First-principles data

* Ga2NAs (Pm, monoclinic), C on the N site (C_N) (site 3 of 3), 1 in 6: GGA-PBEsol density of states within about 0.4 eV of the Fermi level 0.104 states/eV per atom
* BaPd4BiP2 (P4/mmm, tetragonal), neutral Pd monovacancy (V_Pd), 32-atom cell, from the pure elements: rMS-RPBEl (remark: doubtful: it includes the strain energy of another functional's geometry) defect formation energy 0.89 eV
* Tl2PtCl4Br2 (I4/mmm, tetragonal): GGA-PBEsol mean electron mass 0.50 m_e
* Cd2SSe (I41/amd, tetragonal), neutral interstitial Cd (Cd_i), 32-atom cell: GGA-PBEsol calculated gap between filled and empty levels 0.000 eV
* SmMoO4 (I41/amd, tetragonal): HSE12s largest spin moment on one atom 4.939 μB
* Zr2TiO6 (P42/mnm), (100) surface, 4.8 Å film: HSE ionization energy 8.79 eV
* MgY2HfO6 (P21/c): optB88-vdW calculated widest gap near the Fermi level 4.844 eV, calculated gap between filled and empty levels 4.844 eV
* WMo4S4Se6, Te on the Se site (Te_Se) (site 1 of 6) in a sheet, 1 in 12: HSE calculated widest gap near the Fermi level 2.039 eV, calculated gap between filled and empty levels 2.039 eV
* Nb4O5 (P42/nmc, tetragonal), Fe on the Nb site (Fe_Nb), 1 in 16: r²SCAN spin polarisation near the Fermi level 1.23 %, net spin moment of the cell 1.174 μB, largest spin moment on one atom 3.267 μB
* Au3SbBi2(100) surface (Cmcm, orthorhombic), 20.4 Å film: HSE (remark: doubtful: it includes the strain energy of another functional's geometry) surface energy 0.54 J/m2
* UO3(100) surface (P212121, orthorhombic), 13.0 Å film: r2SCAN+rVV10 surface energy 0.98 J/m2
* Ga2AlNP2 (I-4m2), (100) surface, 5.5 Å film: r²SCAN electron affinity 4.64 eV
* CsF2 (I4/mmm, tetragonal): GGA-PBEsol volume 20.4 Å³/atom
* HfTaVC2(11-20) surface (R3m, rhombohedral), 4.7 Å film: r2SCAN+D3(BJ)-ATM calculated band gap 0.00 eV
* Ga2NP (Cm, monoclinic), neutral P on the Ga site (P_Ga) (site 3 of 4), 32-atom cell, from the pure elements: r²SCAN (remark: doubtful) defect formation energy 2.14 eV
* GaAl4PSb4(100) surface (Imm2, orthorhombic), 4.3 Å film: HSE electron affinity 3.54 eV